First-principles data

Formula; Symmetry; Method; Remark; Result
Bi₂SiTe₄; R3̄m; r²SCAN+rVV10; -; volume 32 Å³ per atom
NaCuSn₄Te₅; I4̄; r2SCAN; -; "DOS effective mass m_d* for holes 0.586 m_0; energy separation between the highest and second-highest valence bands at the VBM k-point 0.70 eV; n-type Fermi surface complexity factor N_v*K* 10.4"
InGaO3; R-3; a calculation of effective masses (r²SCAN on HSE06's structure, without spin-orbit coupling); -; "avg. m_h* 2.66 m_0; conduction-band density of states effective mass 0.22 m_0; electron effective mass in the lightest direction 0.22 m_0; largest principal value of the conduction-band effective mass tensor 0.22 m_0; interband spacing to the next-higher band at the electron band edge 3.99 eV; DOS effective mass m_d* for holes 11.77 m_0"
CeSbN; P4/nmm; r2SCAN; -; net magnetization 0.0 Bohr magnetons per atom
NaCu₄P₂; R3̄m; r2SCAN; -; "D_calc 5.37 g cm⁻³; energy relative to competing phases 27 meV/atom; cohesive energy per atom 3.58 eV atom⁻¹; electronic DOS g(E_F) 0.22 per eV per atom"
tetragonal LaOCl; P4/nmm; optB86b-vdW; -; theoretical energy gap 4.0 eV
ErMgGa₃; Cmcm; r2SCAN; -; volume 20 Å³ per atom
Cu₃P; Pm3̄m; r2SCAN; -; net magnetization 0.0 Bohr magnetons per atom
Y₂Ru₂Ge; Immm; r2SCAN; -; "volume-normalized absorption cross-section of a small spherical particle in water, averaged over λ = 700–1350 nm 5.5 μm² per μm³; volume-normalized absorption cross-section of a small spherical particle in water, averaged over λ = 400–700 nm 13.9 μm² per μm³"
AlGe3Si6; I-4m2; r²SCAN, quasi-harmonic to first order; -; "α_V/3 at 300 K (r2SCAN) 3.4 ×10⁻⁶ K⁻¹; linear thermal expansivity α averaged from 300 K to 1000 K using the r2SCAN meta-GGA 4.3 ×10⁻⁶ K⁻¹; mode-averaged Grüneisen parameter at 300 K calculated with the r²SCAN functional 0.50"
RuPSe; P2₁/c; r2SCAN; -; ΔH_f -0.5 eV atom⁻¹
NaPr₂Br₆; P3̄; r²SCAN+rVV10; -; "D_calc 5.19 g cm⁻³; energy relative to competing phases 61 meV/atom; electronic DOS g(E_F) 0.23 per eV per atom"
K3LiTi2O6; C2/m; HSE06; -; "optical permittivity ε_opt 3.79; min ω_opt(Γ) -61 cm⁻¹; highest zone-centre vibrational frequency including the LO shift 696 cm⁻¹"
Ti₂AlB₂; P6̄m2; r²SCAN, Reuss's bound at 300 K; -; bulk modulus (Reuss bound) at 300 K calculated with r²SCAN 158 GPa
BaPb₂IF₅; P4/nmm; HSE06; -; theoretical minimum vertical gap between the valence and conduction bands 4.17 eV
SrRhHgH; P-6m2; r2SCAN; -; volume 18 Å³ per atom
TaRuP; F-43m; r2SCAN; -; volume 16 Å³ per atom
YBe₄Al₄P₈; P3̄m1; a learned potential, quasi-harmonic to first order, on a structure that the potential relaxed and DFT didn't; -; "orientationally averaged coefficient of linear thermal expansion α at 300 K from a machine-learned interatomic potential 5.3 ×10⁻⁶ K⁻¹; average linear CTE (300–1000 K, MLIP) 6.8 ×10⁻⁶ K⁻¹; Grüneisen parameter γ at 300 K (MLIP) 0.76; thermal pressure coefficient at 300 K from a machine-learning potential 1.43 MPa/K; a-axis CTE at 300 K (MLIP) 4.9 ×10⁻⁶ K⁻¹; b-axis CTE at 300 K (ML potential) 4.9 ×10⁻⁶ K⁻¹"
LuAlGeO₅; Pbam; r2SCAN; -; volume 10 Å³ per atom
ordered SrMg₁.₅Hg₀.₅; R3̄m; r2SCAN; -; "D_calc 4.23 g cm⁻³; energy relative to competing phases 41 meV/atom; cohesive energy per atom 1.76 eV atom⁻¹; electronic DOS g(E_F) 0.71 per eV per atom"
RbAgTe; Pmma; r2SCAN; -; electron band mass 0.45 m_0
GaTeI; P2₁/c; r2SCAN; -; optical permittivity ε_opt 6.42
LiAuIn₄; P4/nbm; r2SCAN; -; "spectral width of the hyperbolic region 0.00 eV; chroma √(a*² + b*²) 1; L* 92; colour coordinate a* 0.00; b* (yellowness/blueness) 1; lowest of the three principal plasma energies 6.53 eV"
LiScIn₂; P4/mmm; PBEsol; the magnetic order is undecided; "largest atom-resolved magnetic moment 0.19 μB; saturation magnetisation μ_0M_s 0.04 T; absolute spin polarisation at the Fermi level 11 %; energy gain of the FM state over the most stable alternative spin configuration 3 meV per magnetic atom"